Compound & System & Functional & Remark & Result \\
\hline
α-cristobalite SiO2(101) with 4.9 single silanols per nm² & N atom (in C16H41HfN4; bonded to 2 C and Hf; N-C 1.45 to 1.46 Å, N-Hf 2.03 Å; one of 2 alike) of reacted Hf(NEt2)4 (turned into C16H41HfN4 (with H from the slab, on O)), coverage 0.61 per nm² & r²SCAN ΔSCF on r²SCAN+rVV10 geometries & its lab check passed, but had no case like this; other products may be lower & N 1s binding energy (referenced to the vacuum level of the adsorbate-free surface, calibrated to one measured line) 402.38 eV \\
β-Si3N4(0001) with 6.0 NH2 and 6.0 NH per nm² & N atom (in CH5InN; bonded to 2 H and In; accepting 2 H bonds from N) of the adsorbed product of the step N-InMe2* + NH3 → N-InMe(NH2)* + CH4 (earlier: InMe3 binds at N-H and loses Me as CH4), coverage 0.67 per nm² & HSE06 ΔSCF on r²SCAN+rVV10 geometries & its lab check passed, but had no case like this; the product may have lower forms & N 1s binding energy (referenced to the vacuum level of the adsorbate-free surface, calibrated to one measured line) 401.65 eV; ΔBE(N 1s) vs. the substrate peak 1.21 eV \\